Ga2AlPAs2 (P3m1), +1.5% equibiaxial strain in (11-20) by r²SCAN (remark: without LO-TO splitting) → highest zone-center phonon frequency 408 cm-1